Simulation summary

Crystal & System & Theory & Remark & Result \\
\hline
BP (F-43m) with a substitutional selenium concentration of 2.7×10²¹ cm⁻³ (6.25% of the phosphorus sublattice) & periodic charge-neutral doping, pristine r2SCAN lattice constants, SOC not included & DFT-r2SCAN & not checked against measurements & ε$_F$ − ε$_c$ for rigid undoped-host bands at matched electron concentration 0.468 eV; rigid-band DOS at E$_F$ of the host at the same n-type carrier concentration 9.4e+21 per eV per cm³ \\
wurtzite CdS (P63mc) with Ga on 1.39% of the Cd sites (2.8×10²⁰ cm⁻³) & periodic array of neutral dopants, at the undoped r2SCAN+rVV10 lattice, no spin-orbit coupling & DFT-r2SCAN & not checked against measurements & E$_F$ − E$_{CBM}$ 0.673 eV \\